{"compound": "Li adatom defect on a suspended 1T-PtSe2 monolayer", "method": "r²SCAN+rVV10", "stable charge state at midgap Fermi level [e]": 1}
{"compound": "rutile SnO2", "space_group": "P42/mnm", "system": "In on Sn's site, in its lowest form at each charge", "method": "HSE06", "remark": "not checked against measurements", "formation energy change ΔE_form at the VBM for defect charge -1 and a -1.5% hydrostatic change in cell volume [meV]": 96, "formation energy change ΔE_form at the VBM for defect charge -1 and a +1.5% hydrostatic change in cell volume [meV]": -94, "change in defect formation energy at -2% biaxial strain in the (001) plane for charge state -1, with the Fermi level at the VBM [meV]": 158, "change in defect formation energy at +2% biaxial strain in the (001) plane for charge state -1, with the Fermi level at the VBM [meV]": -138, "formation energy change ΔE_form at the VBM for defect charge -1 (uniaxial stress ∥ [100], -1% strain) [meV]": 17, "formation energy change ΔE_form at the VBM for defect charge -1 (uniaxial stress ∥ [100], +1% strain) [meV]": -14}
{"compound": "a-InGaZnO4 cooled at a rate of 3 × 10¹² K/s", "system": "O atom (neighbours Ga at 1.82 Å (which has 4 O), Ga at 1.89 Å (4 O), In at 2.24 Å (6 O); 1.53 Å from the defect) at an O vacancy (charge +2; the missing O was bonded to 2 Ga and 1 Zn; nearest metals Ga at 1.9 Å, Ga at 2.0 Å, Zn at 2.7 Å, Zn at 2.8 Å and Zn at 3.2 Å)", "method": "HSE06 on r²SCAN geometries", "remark": "such values missed their lab check; a learned potential made the glass", "oxygen-17 quadrupolar coupling C_Q [MHz]": 3.68, "EFG tensor asymmetry": 0.38}
{"compound": "dissociation of adsorbed SiH2Br2 into SiH2Br* and Br* on Si-terminated TaSi2(10-12)", "method": "rev-vdW-DF2", "remark": "not checked against measurements", "ΔE_rxn (species adsorbed separately) [eV]": -0.79}
{"compound": "gaseous neopentane", "system": "C atom (bonded to 4 C), free molecule", "method": "HSE06 ΔSCF on r²SCAN+rVV10 geometries", "binding energy Eb of the carbon 1s level with respect to the vacuum level on a scale anchored to one measured peak [eV]": 290.75, "ΔEB(C 1s) relative to C bound to 4 H in CH4(g) [eV]": -0.09}
{"compound": "hexagonal Mg3Au", "space_group": "P63cm", "system": "relaxed using the r2SCAN functional", "method": "r²SCAN+SOC + Boltzmann transport with a constant mean free path", "remark": "the same calculation in r2SCAN missed its lab check; may not be converged", "apparent carrier density 1/(e·abs(⟨RH⟩)) at 295 K [×10²² cm⁻³]": 3.99, "μH/λ at 295 K (mean free path λ in nm) [cm2/V·s]": 0.876}
{"compound": "2H-AlN", "system": "carbon–vacancy complex (C_N–V_Al), charge -2, atom: Al with 3 N at 1.88 to 1.95 Å and 1 C at 1.92 Å, 1.9 Å from the defect", "method": "r2SCAN", "net Bader charge on Al in the ground state [e]": 2.37, "Bader charge difference Δq of Al (defective minus pristine crystal) [e]": -0.03}
{"compound": "isolated neutral Si–Rb atom pair", "system": "lowest state found, referenced to the free atoms", "method": "scalar-relativistic r²SCAN", "remark": "not checked against measurements", "energy relative to the separated atoms at R = 1.1 Å [eV]": 77.24, "energy relative to the separated atoms at R = 1.2 Å [eV]": 52.67, "energy relative to the separated atoms at R = 1.3 Å [eV]": 35.78, "energy relative to the separated atoms at R = 1.4 Å [eV]": 24.35, "energy relative to the separated atoms at R = 1.5 Å [eV]": 16.65, "energy relative to the separated atoms at R = 1.6 Å [eV]": 11.45}
{"compound": "alpha-GaN", "system": "substitutional chromium impurity at the gallium site (Cr_Ga), charge +1, spin 1, about C3v symmetry, nucleus: Ga with 4 N at 1.94 to 1.95 Å, 5.52 Å from the atom with the most spin, mean of 3 alike", "method": "HSE06", "remark": "the isotropic part lacks core polarization", "smallest-magnitude principal value of the ⁶⁹Ga hyperfine tensor [MHz]": 0.85, "intermediate-magnitude principal value of the ⁶⁹Ga hyperfine tensor [MHz]": 0.86, "largest-magnitude principal value of the ⁶⁹Ga hyperfine tensor [MHz]": 1.23}
{"compound": "isolated neutral Se–In atom pair", "system": "lowest state found, referenced to the free atoms", "method": "scalar-relativistic CCSD(T)", "remark": "not checked against measurements", "energy relative to the separated atoms at R = 0.45 Å [eV]": 3392.8, "energy relative to the separated atoms at R = 0.5 Å [eV]": 2430.7, "energy relative to the separated atoms at R = 0.6 Å [eV]": 1358.5, "energy relative to the separated atoms at R = 0.7 Å [eV]": 816.9, "energy relative to the separated atoms at R = 0.8 Å [eV]": 502.1, "energy relative to the separated atoms at R = 0.9 Å [eV]": 306.4}
{"compound": "dissociative ionisation of gas-phase CF2ICF2I by electron impact, giving CF2I⁺, neutral CF2I and 2 outgoing electrons", "system": "parent molecule: tetrafluoro-1,2-diiodoethane", "method": "CCSD(T)//ωB97X-D3(BJ)", "thermochemical threshold at 0 K [eV]": 11.76}
{"compound": "bare (100) face of TiN", "system": "MoF6 adsorbed on a full inhibitor layer of aniline (bound by aniline → C6H6N* + ½ H2; 4.5 per nm²), A = 1.78 nm², P = 10 Pa", "method": "transition-state theory on r²SCAN+rVV10", "remark": "not checked against measurements; it binds more strongly between the inhibitors; the adsorbed precursor is ionized, so this holds only at about one per cell; with estimated vibrations", "log10 θ_mol,eq (fractional, non-reactive) at 400 °C": -3.8}